Computed values

1. non-crystalline Ga-Zn oxide of metal composition Ga:Zn = 5:1, Ga atom (with a share of the trapped electrons; neighbours O at 1.84, 1.97 and 1.98 Å; nearest metal Ga at 2.41 Å; 3.88 Å from the defect) at interstitial H (charge -1; as a hydroxyl; nearest metals Ga at 2.4 Å, Ga at 2.6 Å, Ga at 2.7 Å, Zn at 3.0 Å and Ga at 3.2 Å): r2SCAN meta-GGA (remark: not checked against measurements; a learned potential made the glass; metals trap two of the electrons; without the cell's charged background, about 0.2 eV higher per unit of positive charge; with the core hole its sign may differ) initial-state Ga 1s binding-energy shift (relative to its element's mean in the defect-free film) -0.08 eV, initial-state Ga 1s binding-energy shift (relative to the same atom without the defect) -0.32 eV